Calculated properties

## an O vacancy with added 2 H near the interface of amorphous Al2O3 on bixbyite In2O3(001), 0.1 Å into the amorphous Al2O3 from interface 1
DFT-r2SCAN results
remark: one site in one model; one charge is only metastable; the passivant doesn't stay bonded at the defect; includes a wider rearrangement of the stack; its depth differs with its charge; the same calculation in HSE06 missed its lab check
E(+3/+2) − E_V in bixbyite In2O3: 1.77 eV